With DFT (PBE), we obtain for Sc2InGaAl2N6 in C2 (C2 order with 43% unlike pairs) (remark: doubtful: it includes the strain energy of another functional's geometry) a configurational energy relative to the ordered C2 structure containing 71% unlike pairs of -1.970 meV/atom.